At the PBE+D3(BJ) level, a sheet of BiSbSeTe2 [R3m] (3 layers) (remark: doubtful) shows an ionisation energy of 4.91 eV.
According to SevenNet-l3i5 (machine-learned potential), Mg$_4$ZnO$_5$ [Immm, No. 71] (remark: without LO-TO splitting) has an ω$_{max}$(Γ) of 583 cm^-1.
According to GGA-PBEsol, the Mg$_{\mathrm{Cd}}$ defect in cadmium telluride [P3m1, No. 156] (1 of 18 replaced) (remark: doubtful) has an energy of substitution of -0.88 eV.
At the GGA-PBE level, a (311)-oriented surface of cubic strontium fluoride (5.3 Å thin film) shows a theoretical band gap of 4.74 eV.